First-principles data

gas-phase dissociative ionization e⁻ + In(CH2tBu)Cl2 → InCl2⁺ + CH2tBu + 2 e⁻ by r2SCAN-D4//ωB97X-D3(BJ) (remark: not checked against measurements) -> thermochemical threshold at 0 K 10.61 eV